Computed values

SrNiSi2(11-20) surface [R3m] (3.9 Å thick) was studied in hybrid DFT (HSE06) (remark: doubtful: it includes the strain energy of another functional's geometry), where its E_surf equals 1.0 J/m2.
Within DFT (r2SCAN), the (11-20) surface of Au5In2Sb2 [P-3m1] (4.1 Å film) is found to have an E_surf of 0.5 J/m2.
NaFeO6I(11-20) surface [P312] (10.0 Å thick) was studied in DFT-PBEsol, where its E_surf equals 1.1 J/m2.
Si4C(11-20) surface [R-3m] (3.5 Å thick) was studied in vdW-DF3-opt2 (remark: doubtful: it includes the strain energy of another functional's geometry), where its E_surf equals 1.0 J/m2.
Within HISS, Sr2Ca4La(11-20) surface [P3m1] (9.7 Å thick) (remark: doubtful: it includes the strain energy of another functional's geometry) is found to have an E_surf of 0.5 J/m2.
CsCo2S2(101) surface [I4/mmm] (7.1 Å thick) was studied in DFT (r2SCAN), where its E_surf equals 0.5 J/m2.
Within DFT (LDA), CaIr2GaSi(100) surface [P4/nmm] (6.2 Å thick) (remark: doubtful: it includes the strain energy of another functional's geometry) is found to have an E_surf of 1.8 J/m2.
Ta3NbV(100) surface [C2/m] (6.6 Å thick) was studied in DFT-PBEsol, where its E_surf equals 2.9 J/m2.
Within DFT (r2SCAN), Ti3Ta2C4(001) surface [C2/m] (19.6 Å thick) is found to have an E_surf of 2.7 J/m2.
Within MACE-MPA-0 (machine-learned potential), Ag5Cu3(100) surface [I4mm] (5.9 Å thick) is found to have an E_surf of 0.9 J/m2.
Within vdW-DF2, Sc3Pt2In(101) surface [P4/mmm] (6.3 Å thick) (remark: doubtful: it includes the strain energy of another functional's geometry) is found to have an E_surf of 1.1 J/m2.
The (100) surface of Pt2NiZn [I4/mmm] (9.7 Å film) was studied in MACE-MPA-0 (machine-learned potential), where its E_surf equals 1.7 J/m2.